With r²SCAN, we obtain for D1a MoNi₄ a ΔEf of 0.0 eV atom⁻¹.
Calculations on monoclinic YCuSnSeS₂ (Cc) with optB88-vdW (remark: doubtful: it includes the strain energy of another functional's geometry) yield a ΔEf of -1.2 eV atom⁻¹.
With optB88-vdW, we obtain for Zn2Sn2SbP3 (C2) (remark: doubtful: it includes the strain energy of another functional's geometry) a ΔEf of -0.1 eV atom⁻¹.
Calculations on tetragonal TiTaSb (I4/mmm) with PBEsol yield a ΔEf of -0.4 eV atom⁻¹.
Calculations on rhombohedral K₂MoBr₆ (R3̄) with TM (remark: doubtful: it includes the strain energy of another functional's geometry) yield a ΔEf of -1.3 eV atom⁻¹.
With r²SCAN, we obtain for hexagonal Ta₃AlB₈ (P6/mmm) a ΔEf of -0.5 eV atom⁻¹.
Calculations on tetragonal Rb₂SF₄Br₂ (I4/mmm) with vdW-DF3-opt2 yield a ΔEf of -1.9 eV atom⁻¹.
With MACE-MPA-0 (machine-learned potential), we obtain for hexagonal HgGaSe (P6̄m2) a ΔEf of -0.4 eV atom⁻¹.
With r²SCAN, we obtain for tetragonal Ti₆Rh₂Mn₃Co (I4mm) a ΔEf of -0.5 eV atom⁻¹.
With WC, we obtain for cubic CaMg₃Se₄ (Pm3̄m) a ΔEf of -1.4 eV atom⁻¹.
Calculations on tetragonal Cu₂ZnCl₄ (I4̄2m) with HSE06 yield a ΔEf of -0.9 eV atom⁻¹.
Calculations on triclinic ZnYGaSe₂STe (P1) with r²SCAN (remark: doubtful: it relaxed to a cell whose proportions differ from the given one's by over 8%) yield a ΔEf of -1.1 eV atom⁻¹.
With LDA, we obtain for Sr2Br3Cl (P-4m2) a ΔEf of -2.5 eV atom⁻¹.
With HSE06, we obtain for tetragonal NaAlHfO₄ (I4̄) a ΔEf of -3.0 eV atom⁻¹.
Calculations on hexagonal LuNiZn₄ (P6̄m2) with LDA yield a ΔEf of -0.4 eV atom⁻¹.
Calculations on rhombohedral Hf₃Si₃N₈ (R3̄m) with r2SCAN+rVV10 yield a ΔEf of -1.3 eV atom⁻¹.
Calculations on trigonal Hg₃ZnS₃Se (P3m1) with r²SCAN yield a ΔEf of -0.4 eV atom⁻¹.
Calculations on trigonal LiLaTe₂ (P3m1) with HSE06 yield a ΔEf of -1.6 eV atom⁻¹.
Calculations on tetragonal Sr₂PdCuN (P4/mmm) with HSE06 yield a ΔEf of -0.5 eV atom⁻¹.
Calculations on tetragonal Ti₄WCu₃ (P4/mmm) with OFR2 (remark: doubtful: it includes the strain energy of another functional's geometry) yield a ΔEf of -0.1 eV atom⁻¹.
With LDA, we obtain for tetragonal BaMnRhP₂ (I4̄m2) a ΔEf of -1.0 eV atom⁻¹.
Calculations on Al3AsSb2 (P3m1) with PET-MAD-S 1.6 (machine-learned potential) yield a ΔEf of -0.3 eV atom⁻¹.
With MACE-MPA-0 (machine-learned potential), we obtain for trigonal Zr₃Nb₂TiN₆ (P3m1) a ΔEf of -1.5 eV atom⁻¹.
Calculations on orthorhombic Ta₃Ir₄Cu (Pmmm) with LDA (remark: doubtful: it includes the strain energy of another functional's geometry) yield a ΔEf of -0.4 eV atom⁻¹.